Task: estimate the r2SCAN+rVV10 result for a top Al atom (originally bonded to 5 F) carrying 3 I (the surface has 3 F fewer) on α-AlF3 (11-20) surface (1.39 nm² surface cell) (remark: a state may be metastable).
Answer: Bader charge of the Al atom 2.40 e, total Bader charge of the ligands -2.07 e, outward displacement of the Al atom 0.38 Å, length of the Al atom's shortest bond to the surface 1.75 Å and number of the Al atom's remaining bonds to the surface 2

Task: estimate the r2SCAN+rVV10 result for a top Al atom (originally bonded to 3 O) carrying 3 Cl and 1 en (the surface has 3 H on its O atoms; en = ethylenediamine) on pristine α-Al2O3(0001) (1.37 nm² surface cell) (remark: a state may be metastable).
Answer: Bader charge of the Al atom 2.52 e, total Bader charge of the ligands -2.52 e, outward displacement of the Al atom 2.08 Å, length of the Al atom's shortest bond to the surface 1.85 Å and number of the Al atom's remaining bonds to the surface 1

Task: estimate the r2SCAN meta-GGA result for Al on Sn's site in rutile SnO2 in P42/mnm (remark: this charge state isn't settled).
Answer: Bader charge of the Al atom (defect charge +3) 2.60 e